Computed values

| compound | functional | zone-center transverse-optic mode frequency ω_TO [cm^-1] | expt. |
|---|---|---|---|
| NaCl-type lithium iodide | DFT (LDA) | 169 | zone-centre TO phonon = 144 cm⁻¹ (NaCl structure) |